Calculated properties

the (31-43) twin boundary in WC-type MoP by r²SCAN -> shortest Mo-Mo distance 2.84 Å, closest Mo-P distance 2.35 Å, shortest P-P distance 2.20 Å
Σ11 (110) twist grain boundary in bcc Mo by r²SCAN -> minimum Mo-Mo distance 2.58 Å
(213) twin boundary in C11b MoSi₂ by r²SCAN -> minimum Mo-Mo distance 2.79 Å, minimum Mo–Si separation 2.52 Å, minimum Si-Si distance 2.54 Å